According to DFT-PBEsol, Pb3ZnSSe3 (No. 38) has an E_form of -0.5 eV/atom.
According to DFT (LDA), GePb5C2 (No. 25) has an E_form of 0.9 eV/atom.
At the PET-OMAD-S (machine-learned potential) level, MgCdZn2S3Se (No. 8) shows an E_form of -0.9 eV/atom.
According to DFT-HSE06, FeAuNi (I4mm) has an E_form of -0.1 eV/atom.